DFT results

- low-density a-InGaZnO4 model with ρ = 5.24 g·cm⁻³, O atom (bonded to 2 Ga and 1 Zn; 2.78 Å from the defect) at interstitial H (charge -1; as a hydroxyl; nearest metals Zn at 2.5 Å, In at 2.7 Å, Zn at 2.7 Å, Ga at 3.0 Å and Zn at 3.2 Å): LAK on r2SCAN geometries (remark: such values missed their lab check; a learned potential made the glass; metals trap two of the electrons, and in HSE06 such forms are almost never as stable as charge +1; includes a lasting rearrangement of the glass) quadrupole coupling C_Q of ¹⁷O 3.95 MHz